Calculated properties

| Crystal | Symmetry | System | Theory | Surface energy [J/m2] |
|---|---|---|---|---|
| CsRh3O6 | P-4 | (110) surface | r²SCAN | 0.61 |